DFT results

Calculations on Co4PtNi2 (space group Cm) with v2-sregTM yield a net spin moment of 1.24 μB/atom. With r2SCAN meta-GGA, we obtain for CoPtPdNi5 (space group P4/mmm) a net spin moment of 0.80 μB/atom.